First-principles data

Formula; Space group; Functional; Remark; DOS within ~0.2 eV of E_F [states/eV per atom]; Spin polarisation of the electronic states near the Fermi level [%]; Maximum local spin moment [μB]
CoAu2CuSn2; Immm; TASK; "not the ground state; doubtful: the run may have ended in a false, metastable or unconverged electronic or spin state"; 0.550; -51.86; 1.669